DFT results

Within r²SCAN, V_N defect in the interface region of Si4O5N2 on Si(001) (0.1 Å into the amorphous Si4O5N2 from interface 2, at a site bonded to 3 Si) (remark: one site in one model; a metastable level in HSE06; the defect moves or rebonds away from this site; the same calculation in HSE06 missed its lab check) is found to have a Fermi energy relative to the Si VBM at which charge states +1 and 0 are equally stable of 0.76 eV.
An O atom (bonded to 1 In and 3 Zn; 3.24 Å from the defect) at an O vacancy (charge +2; the missing O was bonded to 1 In, 1 Ga and 1 Zn; nearest metals Zn at 2.3 Å, Zn at 2.8 Å, Ga at 3.0 Å, Ga at 3.0 Å and In at 3.2 Å) in InGaZnO4 quenched into the amorphous state at 3 K ps⁻¹ was studied in HSE06 on r²SCAN geometries (remark: such values missed their lab check; a learned potential made the glass), where its C_Q(¹⁷O) equals -2.38 MHz.
the reaction AlH(CH3)2F* + TiF3* → Al(CH3)2F* + TiHF3* on Al-terminated Al3Ti(110) was studied in rev-vdW-DF2 (remark: this method puts whole depositions too far uphill), where its reaction energy with each species adsorbed separately equals -0.57 eV.
the second intermediate in the aqueous cleavage of the Si-O bond of Si(OH)2F-OSi(OH)3 (a cluster model of SiO2) by NH2OH (by its O) (3 further explicit waters, etchant at 1 mol/L, associative path; at this point: adduct) was studied in ωB97M-V/SMD//B3LYP-D4, where its Wiberg bond order between the central Si and the leaving O equals 0.39, its intrinsic atomic orbital (IAO) charge on the Si center equals 1.92 e and its IAO-derived partial atomic charge on the O being displaced equals -0.87 e.
SiMe3(OEt) adsorbed on bare Ru(0001) (coverage 0.99 per nm², reacted: split into SiC4H11O (on Ru) and CH3 (on Ru), 1 Si-C bond opened) was studied in r²SCAN+rVV10 (remark: this method missed its lab check; other products may be lower), where its E_ads for reactive adsorption from the gas phase (negative if exothermic) equals -1.82 eV.
Within HSE06 on r²SCAN geometries, an O atom (bonded to 1 In, 2 Ga and 1 Zn at 1.88 to 2.18 Å) in non-crystalline In–Ga–Zn oxide with [In]:[Ga]:[Zn] = 4:2:3 (defect-free, quenched sample 3) (remark: such values missed their lab check; a learned potential made the glass) is found to have a C_Q(¹⁷O) of 3.05 MHz.
Within LAK + Boltzmann transport with a constant relaxation time, Cu3Au-type LiAu3 (r2SCAN structure) (remark: the same calculation in r2SCAN missed its lab check on Hall coefficients for a constant mean free path; the mean Hall coefficient's sign depends on the scattering that is assumed) is found to have an ordinary Hall effect (OHE) coefficient at 295 K (weak field, negative for electrons) of 0.787 ×10⁻¹⁰ m³/C.
Within transition-state theory on HSE06-D3(BJ)//r²SCAN+rVV10, the etch step (*O)2SiF2 + COF2(g) → (*O)SiF3 + *OCOF (COF2 breaking the Si-O back bond; once the site has reacted with 1 HF) on (101) surface of α-cristobalite SiO2 with a single-silanol density of 4.9 nm⁻² (1.63 nm² cell) (remark: r2SCAN+rVV10 missed its lab check on barriers) is found to have a log10 of the rate of passage through the TS in s⁻¹ per free site from the gas-phase reactant at 1 Torr and 25 °C of -31.2, a log10 of the rate of passage through the TS in s⁻¹ per free site from the gas-phase reactant at 1 Torr and 250 °C of -17.6, a log10 of the rate of passage through the TS in s⁻¹ per free site from the gas-phase reactant at 1 Torr and 600 °C of -10.2, a log10 of the elementary-step rate constant in s⁻¹ from the adsorbed state at T = 25 °C of -26.0, a log10 of the elementary-step rate constant in s⁻¹ from the adsorbed state at T = 250 °C of -10.0 and a log10 of the elementary-step rate constant in s⁻¹ from the adsorbed state at T = 600 °C of -1.5.
An ordered alloy with arsenic at a site fraction x = 1/8 on the silicon sublattice of Si (silicon) (Fd-3m) (neutral Si7As cell of symmetry P-43m, in shear on (111) along [11-2], other stresses relaxed) was studied in r²SCAN, where its relative volume change at 1.4% shear strain equals 0.0 %, its relative volume change at 3.5% shear strain equals 0.0 %, its relative volume change at 7% shear strain equals -0.1 %, its relative volume change at 10.5% shear strain equals -0.2 %, its relative volume change at 14% shear strain equals -0.5 % and its relative volume change at 17.5% shear strain equals -0.9 %.
gaseous ZnCl(NEtMe) (name: chloro(ethylmethylamido)zinc) was studied in ωB97X-D3(BJ), where its energy of zero-point vibrations equals 3.036 eV.
Within r²SCAN, an additional O atom in a-Ta36Si14N50 (in one cell, at the highest saddle of the easiest endless path, with nearby atoms Si 1.80, Si 1.86, Ta 2.11, Ta 2.17 Å away) (remark: a learned potential made the glass; no mode is imaginary here, as the unstable one also moves the host) is found to have an oxygen vibrational wavenumber in the fixed host (lowest of three modes) of 323 1/cm, a median of the three oxygen vibration frequencies in the frozen-host approximation of 524 1/cm and an ω_max of the three O vibrational modes in the frozen-host approximation of 537 1/cm.
An O atom (bonded to 1 In and 2 Ga; 3.84 Å from the defect) at interstitial H (charge -1; as a hydroxyl; nearest metals Ga at 2.5 Å, Ga at 2.6 Å, Zn at 2.7 Å, Zn at 2.7 Å and Zn at 3.0 Å) in amorphous In-Ga-Zn oxide (In:Ga:Zn = 2:1:2) was studied in LAK on r²SCAN geometries (remark: such values missed their lab check; a learned potential made the glass; it may ionize in a larger cell; metals trap two of the electrons, and in HSE06 such forms are almost never as stable as charge +1; includes a lasting rearrangement of the glass), where its C_Q(¹⁷O) equals 2.78 MHz.
missing O atom near the interface of an Al2O3 film on GaN(0001) (2.9 Å into the amorphous Al2O3 from interface 2, the N face, (000-1), of GaN against Al2O3, at a site bonded to 3 Al) was studied in TASK (remark: one site in one model; shallow levels aren't counted; includes a wider rearrangement of the stack; a lower structure may be missing), where its stable charge state q at E_F = E_V (GaN) equals 2 e and its stable defect charge state at E_F = E_C of GaN equals 0.00 e.
Within HSE06+rVV10 on r²SCAN+rVV10 geometries, Sn single atom on defective free-standing 1H-WSe2 monolayer with a seven-atom vacancy (1 W + its 6 Se neighbours) (remark: the same calculation in r2SCAN+rVV10 missed its lab check; the empty opening is metastable) is found to have an E_sheet + E_free atom − E_sheet+atom at the most stable site of 7.32 eV and an energy at the global minimum site vs. adatom on the pristine sheet of -6.33 eV.
Within r²SCAN+rVV10, Hf(NEtMe)4 adsorbed on hydroxylated hexagonal La2O3(0001), with 10.0 OH per nm² (coverage 0.83 per nm², intact) (remark: one of several forms of this termination; the surface is metastable, as it has a lower form; a bond of the surface opens) is found to have an adsorption-induced deformation energy of the surface of 0.74 eV, a molecular deformation energy on adsorption of 0.98 eV, an interaction energy between the deformed adsorbate and the deformed surface of -3.53 eV and a non-local dispersion part of the adsorption energy of -0.94 eV.
Within LC-ωPBE-D3(BJ)/SMD//B3LYP-D4, the aqueous cleavage of the Si-N bond of SiF3-N(SiH3)2 (a cluster model of silicon nitride) by HF with H3PO4 (3 further explicit waters, etchant at 1 mol/L, its parts already together, associative path) (remark: this method missed its lab check) is found to have a Gibbs energy of the third reaction intermediate (adduct) minus the summed Gibbs energies of the individual reactants at 25 °C of -21.4 kJ/mol, a fourth transition-state free energy with respect to infinitely separated reactants (silicon–nitrogen bond cleavage, 25 °C) of -7.0 kJ/mol and a Gibbs free energy change from the separated reactants to the product complex at 25 °C of -35.3 kJ/mol.
the transition state of the gas-phase protolysis CoCp(CO)2 + CH3OH → Co(CH3O)(CO)2 + CpH (triplet path) was studied in ωB97X-D3(BJ), where its interatomic distance R(Co-C) of the cleaving bond equals 2.24 Å, its Co-C Mayer bond order (breaking bond) equals 0.60, its interatomic distance R(H-O) of the cleaving bond equals 1.50 Å, its H-O Mayer bond order (breaking bond) equals 0.21, its distance between the Co and O atoms of the bond being made equals 1.96 Å and its Mayer bond order of the developing cobalt–oxygen bond equals 0.52.
gaseous AlHFCl (name: chlorofluorohydridoaluminium) was studied in r²SCAN-D4//ωB97X-D3(BJ) (remark: not checked against measurements), where its adiabatic electron affinity E_ea equals 0.88 eV and its anion VDE equals 1.91 eV.
Within r²SCAN+rVV10, one HF molecule in a-SiC:H with 42 at.% H (modeled as Si40C44H60) (at one cell's bottleneck, centred 1.13 Å from the nearest atom of the undisturbed glass, closest contact H to H 1.68 Å) (remark: not checked against measurements; the glass is a bond-switching model) is found to have an overall permeation barrier along the optimal minimum-energy path (MEP) through the glass, referenced to the isolated gas species of 0.67 eV, an E_a for diffusion (highest transition state on the easiest route through the glass vs. the most stable site) of 1.20 eV and a ΔZPE (permeation barrier) of 0.06 eV.
Within r²SCAN on HSE06 geometries, interstitial Fe in wurtzite GaN (P63mc) (charge +2, spin 2, about Cs symmetry, nucleus: Ga with 4 N at 1.85 to 2.07 Å and 1 Fe at 2.40 Å, 2.4 Å from the atom with the most spin, mean of 2 alike) is found to have a ⁶⁹Ga quadrupolar coupling constant C_Q of -46.1 MHz and a net unpaired spin inside the atomic Voronoi polyhedron of -0.001 electrons.
An unsupported nanowire of diameter 0.86 nm with its axis along [100], made of cubic NiSi2 (nickel disilicide) (Fm-3m) (24 atoms per repeat, as Ni8Si16, 300 K, current along the wire) was studied in RPBE on rescaled r²SCAN geometries (remark: not checked against measurements; run without spin, though it may be magnetic), where its ballistic conductance G_b with E_F shifted by -0.2 eV equals 4.14 G₀, its ballistic conductance G_b with E_F shifted by -0.1 eV equals 5.28 G₀, its ballistic conductance G_b with E_F shifted by +0.1 eV equals 7.10 G₀ and its ballistic conductance G_b with E_F shifted by +0.2 eV equals 6.43 G₀.
Within HSE06, extra H atom at an interstitial site near the amorphous Al2O3/amorphous InGaZnO4 interface (4.5 Å into the amorphous InGaZnO4 from interface 1, bonded to 1 O at charge +1, bonded to 1 Ga at charge -1) (remark: one site in one model; the H stays a proton, with its electrons on the stack's own atoms) is found to have a net spin moment of the cell at charge 0 of 1 μ_B, a nearest-neighbor distance of the H atom, to O, charge state 0 of 0.976 Å, an IAO partial charge on H (charge state 0) of 0.32 e and a maximum on-site spin moment from Hirshfeld partitioning, on Ga, charge state 0 of 0.35 μ_B.
A surface S atom (bonded to 3 Zn; level with the surface's top heavy atom; one of 6 alike) of bare zinc-blende ZnS(110) was studied in PBEsol ΔSCF on r²SCAN+rVV10 geometries (remark: its lab check passed, but had no case like this), where its S 2p3/2 XPS binding energy on the vacuum scale with single-line experimental calibration equals 167.00 eV and its XPS chemical shift of S 2p3/2 from the substrate component equals -0.17 eV.
Within PBE0-D3(BJ)//ωB97X-D3(BJ), gaseous GeCl3(OiPr) (name: trichloro(isopropoxy)germane) (remark: not checked against measurements; the ion is at best metastable) is found to have an adiabatic ionization energy of 9.69 eV.